Calculated properties

[HSE06 on r²SCAN+rVV10 geometries] 6-layer stack of BN in Ab Bc Ca Ab Ca Ab stacking, stacking listed bottom to top, anions in uppercase (remark: not checked against measurements): calculated energy gap = 5.37 eV
[binary-encounter-Bethe (BEB) theory on G0W0 levels//ωB97X-D3(BJ)] gaseous CuF(vtms), name: fluoro(vinyltrimethylsilane)copper (remark: not checked against measurements): peak total electron-impact ionisation cross-section = 21.4 Å², incident electron energy at maximum ionization cross section = 87 eV